With ωB97X-D3(BJ), we obtain for HfF<sub>4</sub> + HN(CH<sub>3</sub>)<sub>2</sub> → Hf(N(CH<sub>3</sub>)<sub>2</sub>)F<sub>3</sub> + HF (protonolysis, gas phase) a length of the reacting Hf–F bond in the first reactant of 1.90 angstrom, a Mayer bond order of the reacting Hf-F bond in the first reactant of 0.98, a q<sub>Hirshfeld</sub>(Hf) in the first reactant of 1.07 e, a separation between the H and N atoms of the second reactant's reacting bond of 1.01 angstrom and a Mayer's bond order for the reacting hydrogen-nitrogen bond in the second-listed reactant of 0.98.